Q: What does DFT (LDA) give for Li2HgCl4 in I-42m?
A: The k²_max (thickness-shear mode) is 21.9 %, the maximum effective transverse piezoelectric coefficient e31,f is 0.49 C m⁻² and the maximum energy harvesting figure of merit e31,f²/ε is 3.5 GPa.

Q: What does DFT-PBEsol give for the sodium barium cobalt hydride NaBaCoH6 in F-43m?
A: The k²_max (thickness-shear mode) is 12.0 %, the maximum effective transverse piezoelectric coefficient e31,f is 0.55 C m⁻² and the maximum energy harvesting figure of merit e31,f²/ε is 3.3 GPa.

Q: What does DFT-r2SCAN give for F6KO5Ta3 in P-6?
A: The k²_max (thickness-shear mode) is 65.7 %, the maximum effective transverse piezoelectric coefficient e31,f is 4.04 C m⁻² and the maximum energy harvesting figure of merit e31,f²/ε is 63.7 GPa.